Computed values

Calculations on K5LiO2Po (P4/mmm) with LMBJ yield an electron effective mass of 0.49 mₑ.